A Ga atom (bonded to 5 O; 2.64 Å from the defect) (the lower in coupling of 2 such) at an O vacancy holding two H (charge +2; as one H on metal and a hydroxyl; the missing O was bonded to 3 Ga; nearest metals Ga at 1.7 Å, Ga at 2.1 Å, Ga at 2.9 Å, Ga at 3.3 Å and Ga at 3.4 Å) in Ga₂O₃ (amorphous) was studied in r2SCAN (remark: such values missed their lab check; a learned potential made the glass), where its gallium-71 quadrupolar coupling C_Q equals -23.8 MHz and its quadrupolar asymmetry parameter ηQ equals 0.09.